Simulation summary

HoN in Fm-3m, at a temperature of 300 K by r2SCAN → 100 × F_cubic/F_harmonic at classical thermal displacements 12, percent of heat-carrying phonon scattering due to four-phonon processes 13, off-diagonal contribution to lattice thermal conductivity in percent 1